r2SCAN with spin–orbit coupling gives p-type transport in Sr2WN3 (space group P-1, #2) (remark: The undoped crystal's own electrons and holes change the coefficient by 10 μV/K or more up to 10¹⁹ per cm³ at 900 K, and the second set's often at heavier doping and lower temperature too. Those values, of which some even have their sign reversed, hang on the gap, and on giving electrons and holes the same relaxation time. r2SCAN usually makes a gap too narrow. HSE06 gives these bands a gap of 1.71 eV) a maximum power factor divided by relaxation time at room temperature of 10 ×10¹⁰ W/(m K² s), a maximum power factor divided by relaxation time at 600 K of 9.2 ×10¹⁰ W/(m K² s) and a maximum power factor divided by relaxation time at 900 K of 7.2 ×10¹⁰ W/(m K² s). r2SCAN with spin–orbit coupling gives electrons as charge carriers in Na6WP4 (space group P63mc, #186) (remark: The undoped crystal's own electrons and holes change the coefficient by 10 μV/K or more up to 10¹⁸ per cm³ at 900 K, and the second set's often at heavier doping and lower temperature too. Those values hang on the gap, and on giving electrons and holes the same relaxation time. r2SCAN usually makes a gap too narrow. HSE06 gives these bands a gap of 1.80 eV) a maximum power factor divided by relaxation time at room temperature of 9.9 ×10¹⁰ W/(m K² s), a maximum power factor divided by relaxation time at 600 K of 17 ×10¹⁰ W/(m K² s) and a maximum power factor divided by relaxation time at 900 K of 20 ×10¹⁰ W/(m K² s). HSE06 with spin–orbit coupling predicts that holes in Li2BaMg2Ge2 (space group R-3m) has a maximum power factor divided by relaxation time at room temperature of 4.8 ×10¹⁰ W/(m K² s), a maximum power factor divided by relaxation time at 600 K of 12 ×10¹⁰ W/(m K² s) and a maximum power factor divided by relaxation time at 900 K of 23 ×10¹⁰ W/(m K² s). r2SCAN with spin–orbit coupling gives p-type transport in chalcopyrite MgSiAs2 (space group I-42d, #122) a maximum power factor divided by relaxation time at room temperature of 16 ×10¹⁰ W/(m K² s), a maximum power factor divided by relaxation time at 600 K of 42 ×10¹⁰ W/(m K² s) and a maximum power factor divided by relaxation time at 900 K of 59 ×10¹⁰ W/(m K² s). HSE06 with spin–orbit coupling gives electrons as charge carriers in pharmacolite (CaHAsO4·2H2O) a maximum power factor divided by relaxation time at room temperature of 3.0 ×10¹⁰ W/(m K² s), a maximum power factor divided by relaxation time at 600 K of 8.2 ×10¹⁰ W/(m K² s) and a maximum power factor divided by relaxation time at 900 K of 15 ×10¹⁰ W/(m K² s). r2SCAN with spin–orbit coupling gives p-type transport in Ba2BiO4 (space group P1, #1) (remark: The undoped crystal's own electrons and holes change the coefficient by 10 μV/K or more up to 10¹⁹ per cm³ at 300 K, up to 10²⁰ at 600 K and up to 10²⁰ at 900 K, and the second set's often at heavier doping and lower temperature too. Those values, of which some even have their sign reversed, hang on the gap, and on giving electrons and holes the same relaxation time. r2SCAN usually makes a gap too narrow. HSE06 gives these bands a gap of 0.59 eV) a maximum power factor divided by relaxation time at room temperature of 8.3 ×10¹⁰ W/(m K² s), a maximum power factor divided by relaxation time at 600 K of 15 ×10¹⁰ W/(m K² s) and a maximum power factor divided by relaxation time at 900 K of 18 ×10¹⁰ W/(m K² s). r2SCAN with spin–orbit coupling gives electrons in ZnBeS2 (space group Pna21) a maximum power factor divided by relaxation time at room temperature of 28 ×10¹⁰ W/(m K² s), a maximum power factor divided by relaxation time at 600 K of 66 ×10¹⁰ W/(m K² s) and a maximum power factor divided by relaxation time at 900 K of 99 ×10¹⁰ W/(m K² s). r2SCAN with spin–orbit coupling gives p-type transport in In2SiTe (space group I-42d, #122) (remark: The undoped crystal's own electrons and holes change the coefficient by 10 μV/K or more up to 10¹⁸ per cm³ at 900 K, and the second set's often at heavier doping and lower temperature too. Those values hang on the gap, and on giving electrons and holes the same relaxation time. r2SCAN usually makes a gap too narrow. HSE06 gives these bands a gap of 0.98 eV) a (S²σ/τ)_max at room temperature subject to abs(S) ≥ 100 μV/K of 6.5 ×10¹⁰ W/(m K² s) and a (S²σ/τ)_max at T = 600 K subject to abs(S) ≥ 100 μV/K of 24 ×10¹⁰ W/(m K² s). HSE06 with spin–orbit coupling gives holes in RbReO4 (space group I41/a) (remark: The holes are so heavy that they may hop rather than move in bands, which the calculation assumes) a maximum power factor divided by relaxation time at room temperature of 10 ×10¹⁰ W/(m K² s), a maximum power factor divided by relaxation time at 600 K of 11 ×10¹⁰ W/(m K² s) and a maximum power factor divided by relaxation time at 900 K of 10 ×10¹⁰ W/(m K² s). r2SCAN with spin–orbit coupling gives p-type transport in BiIn3S4 (space group Cc, #9) (remark: The undoped crystal's own electrons and holes change the coefficient by 10 μV/K or more up to 10¹⁸ per cm³ at 600 K and up to 10¹⁹ at 900 K, and the second set's often at heavier doping and lower temperature too. Those values, of which some even have their sign reversed, hang on the gap, and on giving electrons and holes the same relaxation time. r2SCAN usually makes a gap too narrow. HSE06 gives these bands a gap of 1.05 eV) a maximum power factor divided by relaxation time at room temperature of 6.1 ×10¹⁰ W/(m K² s), a maximum power factor divided by relaxation time at 600 K of 9.3 ×10¹⁰ W/(m K² s) and a maximum power factor divided by relaxation time at 900 K of 9.5 ×10¹⁰ W/(m K² s). r2SCAN with spin–orbit coupling gives electrons in RhSbAs (space group P21/c) (remark: The undoped crystal's own electrons and holes change the coefficient by 10 μV/K or more up to 10¹⁹ per cm³ at 600 K and up to 10²⁰ at 900 K, and the second set's often at heavier doping and lower temperature too. Those values, of which some even have their sign reversed, hang on the gap, and on giving electrons and holes the same relaxation time. r2SCAN usually makes a gap too narrow. HSE06 gives these bands a gap of 0.59 eV) a maximum power factor divided by relaxation time at room temperature of 20 ×10¹⁰ W/(m K² s), a maximum power factor divided by relaxation time at 600 K of 57 ×10¹⁰ W/(m K² s) and a maximum power factor divided by relaxation time at 900 K of 89 ×10¹⁰ W/(m K² s). r2SCAN with spin–orbit coupling gives p-type transport in ordered Sr0.5Ca0.5As (space group P-62m, #189) (remark: The undoped crystal's own electrons and holes change the coefficient by 10 μV/K or more up to 10¹⁸ per cm³ at 300 K, up to 10¹⁹ at 600 K and up to 10²⁰ at 900 K, and the second set's often at heavier doping and lower temperature too. Those values, of which some even have their sign reversed, hang on the gap, and on giving electrons and holes the same relaxation time. r2SCAN usually makes a gap too narrow. HSE06 gives these bands a gap of 0.57 eV) a maximum power factor divided by relaxation time at room temperature of 3.8 ×10¹⁰ W/(m K² s), a maximum power factor divided by relaxation time at 600 K of 13 ×10¹⁰ W/(m K² s) and a maximum power factor divided by relaxation time at 900 K of 22 ×10¹⁰ W/(m K² s).